Simulation summary

formula & space group & functional & result \\
\hline
Co2Ni2SnSi & Pmc21 & PBEsol+DMFT & highest long-lived on-site d-electron moment in the paramagnetic (PM) phase 0.342 μ_B; largest instantaneous d-shell magnetic moment 1.420 μ_B; quasiparticle mass enhancement factor m*/m$_{b}$ 1.559 \\
KIn2TiCl6 & R3 & PBEsol+DMFT & highest long-lived on-site d-electron moment in the paramagnetic (PM) phase 1.001 μ_B; largest instantaneous d-shell magnetic moment 1.395 μ_B \\